Calculated properties

compound & system & functional & remark & initial-state contribution to the Si 2p XPS binding-energy shift from the pristine crystal, averaged over 3 atoms 2.4 Å from the defect centre [eV] & initial-state contribution to the Si 2p XPS binding-energy shift from the pristine crystal, averaged over 3 atoms 3.2 Å from the defect centre [eV] & initial-state Si 2p BE shift vs. pristine bulk (one atom at 3.7 Å from the defect center, lower-valued of 2 distinct environments there) [eV] & initial-state ΔE_B(Si 2p) w.r.t. perfect crystal (avg. of 3 atoms at r = 3.7 Å from defect center, higher-valued of 2 site types at this r) [eV] & initial-state chemical shift of the silicon 2p binding energy for one atom 4.0 Å from the centre of the defect, referenced to the perfect lattice [eV] & initial-state contribution to the Si 2p XPS binding-energy shift from the pristine crystal, averaged over 3 atoms 4.8 Å from the defect centre [eV] \\
\hline
c-Si & indium-sodium pair (In_Si–Naᵢ), net charge 0 e & DFT (r2SCAN) & such values missed their lab check; one k-point can split like atoms by about 0.3 eV; the frozen core may make Si's shifts 10 to 20% too large & -0.37 & 0.20 & -0.42 & 0.19 & -0.07 & -0.07 \\